triclinic Ag2Au8V (space group P-1) by r2SCAN => mean Bader charge (V) 1.24 e, mean Bader charge (Ag) 0.24 e, mean Bader charge (Au) -0.21 e
trigonal Br6CeCsNa (space group P-31c) by r2SCAN+rVV10 => mean Bader charge (Cs) 0.88 e, mean Bader charge (Na) 0.87 e, mean Bader charge (Ce) 2.07 e, mean Bader charge (Br) -0.64 e
orthorhombic Ge3Li2Y2 (space group Cmcm) by r2SCAN => mean Bader charge (Li) 0.83 e, mean Bader charge (Y) 1.61 e, mean Bader charge (Ge) -1.63 e
triclinic C24H16Cu2FeI4N8 (space group P-1) by r2SCAN+rVV10 => mean Bader charge (Cu) 0.65 e, mean Bader charge (Fe) 1.40 e, mean Bader charge (C) 0.25 e, mean Bader charge (N) -1.37 e, mean Bader charge (H) 0.10 e, mean Bader charge (I) 0.15 e
orthorhombic RhTaTi (space group Cmcm) by r2SCAN => mean Bader charge (Ti) 1.35 e, mean Bader charge (Ta) 0.19 e, mean Bader charge (Rh) -1.54 e
Co4Pt5 (space group I4/mmm) by r2SCAN => mean Bader charge (Co) 0.44 e, mean Bader charge (Pt) -0.35 e
trigonal Bi2SrZn2 (space group P-3m1) by r2SCAN+rVV10 => mean Bader charge (Sr) 1.39 e, mean Bader charge (Zn) 0.32 e, mean Bader charge (Bi) -1.01 e
Ba5Ga2As (space group I4/mcm) by r2SCAN => mean Bader charge (Ba) 1.01 e, mean Bader charge (Ga) -1.49 e, mean Bader charge (As) -1.98 e
trigonal CaCsI6Y (space group P-31c) by r2SCAN+rVV10 => mean Bader charge (Cs) 0.84 e, mean Bader charge (Ca) 1.53 e, mean Bader charge (Y) 2.00 e, mean Bader charge (I) -0.73 e
TbOs2Si2 (space group I4/mmm) by r2SCAN => mean Bader charge (Tb) 1.70 e, mean Bader charge (Os) -1.53 e, mean Bader charge (Si) 0.68 e
TiTaMnFe (space group P4mm) by r2SCAN => mean Bader charge (Ti) 1.27 e, mean Bader charge (Ta) 0.75 e, mean Bader charge (Mn) -0.92 e, mean Bader charge (Fe) -1.10 e
cubic O12Rb4SnU3 (space group Im-3m) by r2SCAN => mean Bader charge (Rb) 0.86 e, mean Bader charge (U) 2.96 e, mean Bader charge (Sn) 1.57 e, mean Bader charge (O) -1.16 e
orthorhombic InNi2Zr (space group Pmma) by r2SCAN => mean Bader charge (Ni) -0.58 e, mean Bader charge (Zr) 1.50 e, mean Bader charge (In) -0.34 e
triclinic C17H14ClFN2O (space group P-1) by r2SCAN+rVV10 => mean Bader charge (C) 0.16 e, mean Bader charge (H) 0.07 e, mean Bader charge (O) -1.24 e, mean Bader charge (N) -0.81 e, mean Bader charge (Cl) -0.27 e, mean Bader charge (F) -0.69 e
rhombohedral BaO8P2Pd (space group R-3) by r2SCAN => mean Bader charge (Ba) 1.71 e, mean Bader charge (Pd) 1.69 e, mean Bader charge (P) 3.85 e, mean Bader charge (O) -1.39 e
monoclinic C3Mo4Sc2Zn3 (space group C2/c) by r2SCAN => mean Bader charge (Sc) 1.61 e, mean Bader charge (Mo) 0.76 e, mean Bader charge (Zn) -0.48 e, mean Bader charge (C) -1.60 e